Calculated properties

Crystal  Space group  Case  Theory  Remark  Result
tetragonal Mg3WPt12  P4/mmm  substitutional tin on the magnesium site (Sn_Mg) (site 1 of 2), 1 in 6  PET-MAD-S 1.6 (machine-learned potential)  -  ΔE_sub 0.85 eV
rhombohedral AgSn2TeSe3  R-3m  neutral interstitial nitrogen (N_i), 28-atom cell, from the pure elements  optPBE-vdW  doubtful: it includes the strain energy of another functional's geometry  formation energy 1.52 eV
tetragonal Y2AuZn7  P-4m2  neutral zinc-on-yttrium antisite defect (Zn_Y), 30-atom cell, from the pure elements  DFT (PBEsol)  -  formation energy 2.82 eV
orthorhombic W3MoRu12  Pmm2  neutral tungsten-site vacancy (V_W) (site 3 of 3), 32-atom cell  r2SCAN+SOC  -  mean density of states in a window of roughly ±0.4 eV centred on EF 0.960 states/eV per atom
monoclinic CaZnAs  C2/m  -  r2SCAN meta-GGA  -  calculated Eg 0.63 eV
tetragonal Ti2Pt9Ge  P4/mmm  neutral titanium-site vacancy (V_Ti), 24-atom cell, from the pure elements  r2SCAN meta-GGA  -  formation energy 3.58 eV
tetragonal CrPtPd6  P4/mmm  neutral palladium-site vacancy (V_Pd) (site 2 of 2), 32-atom cell, from the pure elements  DFT (PBEsol)  -  formation energy 1.50 eV
rhombohedral Ti2PtNiSi2  R3m  neutral titanium-site vacancy (V_Ti) (10-fold site), 24-atom cell, from the pure elements  WC  doubtful: it includes the strain energy of another functional's geometry  formation energy 4.62 eV
Cs2CaCd2O4  C2/m  -  HSE06 hybrid DFT  -  calculated widest DOS gap near the Fermi level EF 2.738 eV; calculated HOMO-LUMO gap 2.738 eV
triclinic Rb2ZnP2Se6  P-1  -  HSE06 hybrid DFT  -  calculated widest DOS gap near the Fermi level EF 2.726 eV; calculated HOMO-LUMO gap 2.726 eV
hexagonal La6AlTe2  P-62m  (10-10)-oriented surface, 14.9 Å film  HSE06 hybrid DFT  -  mean density of states in a window of roughly ±0.2 eV centred on EF 0.945 states/eV per atom
monoclinic MgCd3Zn2O6  Pm  substitutional copper on the zinc site (Cu_Zn) (site 1 of 2), 1 in 4  r2SCAN+rVV10  doubtful: it includes the strain energy of another functional's geometry  ΔE_sub 2.49 eV
monoclinic Mg3HfTi2N6  C2/m  neutral nitrogen self-interstitial (N_i), 48-atom cell  MS-B86bl  -  calculated widest DOS gap near the Fermi level EF 0.432 eV; calculated HOMO-LUMO gap 0.432 eV
rhombohedral GeSb2Te4  R3m  -  HISS  -  calculated widest DOS gap near the Fermi level EF 0.442 eV; calculated HOMO-LUMO gap 0.442 eV
trigonal Au3Ag7Sn  P3m1  neutral gold-on-silver antisite defect (Au_Ag) (next to 7 Ag, 2 Au and 2 Sn), 33-atom cell  HSE06 hybrid DFT  -  mean density of states in a window of roughly ±0.4 eV centred on EF 0.241 states/eV per atom
tetragonal RhGa4Al  I4/mcm  substitutional tin on the aluminum site (Sn_Al), 1 in 4  r2SCAN meta-GGA  -  mean density of states in a window of roughly ±0.4 eV centred on EF 0.345 states/eV per atom